formula & theory & d(C_ads–Ru_surf), shortest [angstrom] & d(N_ads–Ru_surf), shortest [angstrom] & length of the longest C-N bond within the adsorbed species [angstrom] & d_C–C of the adsorbed species [angstrom] \\
\hline
Ru(0001) with adsorbed CH$_{3}$NC(CH$_{3}$)NCH & rev-vdW-DF2 & 2.03 & 2.12 & 1.46 & 1.49 \\